Simulation summary

When S on O's site next to Zr on Hf's site in monoclinic HfO2 (P21/c) (charge +1, spin 1/2, on the O site with 3 Hf at a mean 2.08 Å, about C1 symmetry, nucleus: O with 3 Hf at 2.06 to 2.23 Å and 1 S at 2.35 Å, 2.35 Å from the atom with the most spin) is calculated with PBEsol on HSE06 geometries (remark: this charge is never the stable one), the isotropic ¹⁷O hyperfine coupling a is -34.7 MHz, the axial ¹⁷O hyperfine coupling b (A∥ = a + 2b) is -40.1 MHz, the quadrupole coupling eQVzz/h of ¹⁷O is -2.85 MHz and the net spin on the atom (in its Voronoi cell) is 0.252 electrons.